{"compound": "scandium monosilicide (ScSi)", "space_group": "Cmcm", "system": "0.2 atomic percent excess scandium", "method": "RPBE + dilute-defect thermodynamics", "remark": "the same calculation in r2SCAN missed its lab check on diffusion in compounds", "total effective barrier to diffusion via V_Sc in the a direction at 300 °C, formation and migration included [eV]": 5.60, "Q_eff ∥ a (300 °C, Sc antisite-vacancy pair, formation + migration) [eV]": 3.02, "Ea,eff(Sc_i, ∥a, 300 °C), formation plus migration [eV]": 4.72, "Ea,eff(Si_i, ∥a, 300 °C), formation plus migration [eV]": 6.03}